Calculated properties

At the LDA on r²SCAN+rVV10 geometries level, an MFM capacitor at V = 0 (film: Pca21 Hf0.5Zr0.5O2 (001), both electrodes: W (110)) (8 cation planes thick, ordered alloy, bcc W strained to fit the film, abrupt single-domain model, polarization counted from cubic fluorite, with Sr in place of all the outermost cations and 1 O removed for each outermost cation at its top interface, polarized away from the top interface) (remark: not checked against measurements) shows a Δ(E_CBM − E_F) at the top interface relative to the stoichiometric termination of -0.50 eV.
According to PBE0-D3(BJ) on r²SCAN+rVV10 geometries, the reaction Al-O + H2 → Al-H + H-O of one molecule with one Al-O bond in HfAl2O5 with an amorphous structure (single reaction site picked for a low TS: breaking bond 1.8 Å, first shell of attacked Al 4 O, first shell of leaving O 3 Al, angles to the bond at leaving atom 120° and 131°) (remark: a learned potential made the glass) has a calculated supercell bandgap at the Γ point prior to insertion of the molecule of 6.58 eV, a calculated HOMO–LUMO gap of the reactant-complex cell at Γ of 6.70 eV, a calculated HOMO–LUMO gap of the transition-state cell at Γ of 6.51 eV and a calculated Γ–Γ gap of the periodic cell in the product configuration of 6.16 eV.
At the r²SCAN+rVV10 level, B2H6 adsorbed on chlorinated rutile TiO2(110), with 2.6 terminal Cl and 2.6 bridging Cl per nm² (coverage 0.87 per nm², intact) (remark: at best metastable, as a reacted form is lower in r2SCAN+rVV10) shows a d_min(H_ads-Ti_surf) of 2.19 Å and a maximum adsorption-induced B–H bond length change of 0.010 Å.
According to harmonic transition-state theory on r²SCAN+rVV10//rev-vdW-DF2, acetylacetonate release SiH2OC(CH3)(CHC(CH3)(O))* → acac* + SiH2* on mixed Co/Si-terminated CoSi2(110) (acac: acetylacetonate) (remark: the same calculation in rev-vdW-DF2 missed its lab check on barriers) has a log₁₀ of the forward rate constant k_f (s⁻¹) at 200 °C of 1.8, a log₁₀ of the forward rate constant k_f (s⁻¹) at 300 °C of 3.9, a log₁₀ of the forward rate constant k_f (s⁻¹) at 400 °C of 5.4 and a log10(k_rev/s⁻¹) at 300 °C, per site at unit coverages of 6.2.
At the RPBE molecular dynamics level, one impact of a neutral 15 eV Ar atom on free monolayer of h-BN (incident along the normal, aimed at a point 0.1 Å from the highest B atom, on a line that passes 0.10 Å from B at the top and 1.38 Å from N at the top, slab at 0 K) (remark: not checked against measurements; one trajectory, not a mean) shows a kinetic energy E_k of Ar after scattering from the surface of 1.10 eV and a percentage of initial kinetic energy retained by the reflected argon of 7.3 %.
At the r²SCAN on a learned potential's geometries level, an added hydrogen atom in amorphous W36Si14N50 (mean value for the set of cells) (remark: a learned potential made the glass; too high, as those sites weren't relaxed in DFT) shows a median energy of metastable sites above the most stable site of 1.45 eV.
At the ωB97M-V/C-PCM//B3LYP-D4 level, the aqueous Ga–P oxidation reaction between H2O2 and the Ga(OH)2(H2O)–PH2 molecular cluster model of GaP (1 extra explicit H2O, 1 M etchant, multistep oxidation) (remark: this method missed its lab check; probably too high, as this functional overestimates saddles with a long O-O bond; includes the metal's uptake of water; the metal may hold too few waters) shows a ΔG_TS3 (relative to separated reactants, P-O formation, Ga-P cleavage, O-O cleavage, H transfer, T = 25 °C) of 87.8 kJ mol⁻¹.
At the ωB97X-D3(BJ) level, the gas-phase protolysis Sn(CH3)4 + HCOOH → Sn(HCOO)(CH3)3 + CH4 shows an entropy of reaction at 298 K and 1 bar of -13.6 J/(mol K) and a ΔZPE_rxn of -2.3 kJ mol⁻¹.